Calculated properties

Within rev-vdW-DF2, SiCl₂SiCl₃* on Si-terminated PtSi(011) (setting with b < a < c) is found to have a shortest bond from adsorbate Si to surface Si of 2.35 Å, a longest Cl-Si bond length within the adsorbate of 2.07 Å and a Si-Si bond length within the adsorbate of 2.36 Å.
Within rev-vdW-DF2, cyclo[C(CH3)(SiH)CHCHCHCH] adsorbed on Sc/Si-terminated ScSi(010) (axes c < a < b) (remark: the program warned about an electronic state) is found to have a shortest bond from adsorbate Si to surface Si of 2.43 Å, a shortest bond from adsorbate Si to surface Sc of 2.65 Å, a shortest bond from adsorbate H to surface Sc of 2.06 Å, a shortest bond from adsorbate C to surface Sc of 2.75 Å, a longest C-C bond length within the adsorbate of 1.54 Å and a C-Si bond length within the adsorbate of 1.97 Å.
Within rev-vdW-DF2, surface-bound SiI on silicon-terminated tetragonal MoSi₂(112) (remark: the surface itself rearranges; some starts fell apart, so it may be short-lived) is found to have a shortest bond from adsorbate Si to surface Si of 2.40 Å, a shortest bond from adsorbate Si to surface Mo of 2.66 Å and a Si-I bond length within the adsorbate of 2.50 Å.
SiH2I adsorbed on Si-terminated TaSi2(10-12) was studied in rev-vdW-DF2, where its shortest bond from adsorbate Si to surface Si equals 2.32 Å, its shortest bond from adsorbate Si to surface Ta equals 2.84 Å, its shortest bond from adsorbate H to surface Ta equals 2.00 Å, its longest Si-H bond length within the adsorbate equals 1.60 Å and its Si-I bond length within the adsorbate equals 2.50 Å.
Within rev-vdW-DF2, SiI(ads) on TiSi₂(111) (C54 phase, Si termination) with a precoverage of 17.6 Si/nm² (1.36 nm² of surface per periodic cell) (remark: the surface itself rearranges; the layer rearranges into a lower form than its reference; the layer has a lower arrangement that the search missed; the search may have missed a lower arrangement of the layer) is found to have a shortest bond from adsorbate Si to surface Si of 2.35 Å and a Si-I bond length within the adsorbate of 2.52 Å.
SiClCH₃ on the Si-terminated (111) surface of NiSi₂ was studied in rev-vdW-DF2, where its shortest bond from adsorbate Si to surface Si equals 2.43 Å, its shortest bond from adsorbate Si to surface Ni equals 2.83 Å, its C-H bond length within the adsorbate equals 1.10 Å, its C-Si bond length within the adsorbate equals 1.89 Å and its Si-Cl bond length within the adsorbate equals 2.13 Å.
SiH₂Cl on the Si-terminated (101̄2) surface of NbSi₂ was studied in rev-vdW-DF2, where its shortest bond from adsorbate Si to surface Si equals 2.48 Å, its shortest bond from adsorbate Si to surface Nb equals 2.60 Å, its shortest bond from adsorbate H to surface Nb equals 1.88 Å, its longest Si-H bond length within the adsorbate equals 1.74 Å and its Si-Cl bond length within the adsorbate equals 2.08 Å.
Within r2SCAN+rVV10, SiH₂ on bare CoSi₂(111) terminated by a Si-Co-Si trilayer (associative (non-dissociative) adsorption at 0.91 nm⁻²) is found to have a shortest bond from adsorbate Si to surface Si of 2.37 Å, a shortest bond from adsorbate Si to surface Co of 2.26 Å and a largest change in Si-H bond length on adsorption of -0.037 Å.
SiClCH3 adsorbed on Si-terminated Mo3Si(110) was studied in rev-vdW-DF2, where its shortest bond from adsorbate Si to surface Si equals 2.36 Å, its shortest bond from adsorbate Si to surface Mo equals 2.46 Å, its shortest bond from adsorbate Cl to surface Mo equals 2.69 Å, its C-H bond length within the adsorbate equals 1.10 Å, its C-Si bond length within the adsorbate equals 1.88 Å and its Si-Cl bond length within the adsorbate equals 2.23 Å.
Within rev-vdW-DF2, SiHI* on NiSi(010) (Ni/Si termination, cell with b < a < c) is found to have a shortest bond from adsorbate Si to surface Si of 2.34 Å, a shortest bond from adsorbate I to surface Ni of 2.69 Å, a Si-H bond length within the adsorbate of 1.50 Å and a Si-I bond length within the adsorbate of 2.57 Å.
Within rev-vdW-DF2, cyclo[CH(SiH)CHCHCHCH] adsorbed on Si-terminated ZrSi2(021) (axes c < a < b) is found to have a shortest bond from adsorbate Si to surface Si of 2.42 Å, a shortest bond from adsorbate Si to surface Zr of 2.80 Å, a shortest bond from adsorbate C to surface Si of 1.97 Å, a Si-H bond length within the adsorbate of 1.50 Å, a Si-C bond length within the adsorbate of 1.94 Å and a longest C-C bond length within the adsorbate of 1.56 Å.
Within rev-vdW-DF2, SiBrCH₃* on Si-terminated HfSi(210) (cell axes b < c < a) (remark: some starts fell apart, so it may be short-lived) is found to have a shortest bond from adsorbate Si to surface Si of 2.44 Å, a shortest bond from adsorbate Si to surface Hf of 2.60 Å, a shortest bond from adsorbate Br to surface Hf of 2.71 Å, a C-H bond length within the adsorbate of 1.10 Å, a C-Si bond length within the adsorbate of 1.90 Å and a Si-Br bond length within the adsorbate of 2.54 Å.
surface-bound SiHF₂ on silicon-terminated tetragonal WSi₂(112) was studied in rev-vdW-DF2, where its shortest bond from adsorbate Si to surface Si equals 2.35 Å, its F-Si bond length within the adsorbate equals 1.61 Å and its Si-H bond length within the adsorbate equals 1.49 Å.
Within rev-vdW-DF2, SiH on Si-precovered Rh(211) (20.6 Si/nm²) (1.07 nm² of surface per periodic cell) (remark: the surface itself rearranges; the layer rearranges into a lower form than its reference; the layer has a lower arrangement that the search missed) is found to have a shortest bond from adsorbate Si to surface Si of 2.38 Å and a Si-H bond length within the adsorbate of 1.50 Å.